Task: estimate the r2SCAN+D3(BJ)-ATM result for cubic perovskite CsMgCl3 (Pm-3m).
Answer: ω$_{max}$(Γ) of the simulation cell 279.0 1/cm

Task: estimate the r2SCAN meta-GGA result for strontium stannate (Cmcm).
Answer: ω$_{max}$(Γ) of the simulation cell 679.2 1/cm

Q: What does PET-OMAD-S (machine-learned potential) give for CaAu3Al2 (P6/mmm)?
A: The ω$_{max}$(Γ) of the simulation cell is 347.1 1/cm.

Q: What does r2SCAN meta-GGA give for potassium calcium iodide (Cmcm)?
A: The ω$_{max}$(Γ) of the simulation cell is 189.9 1/cm.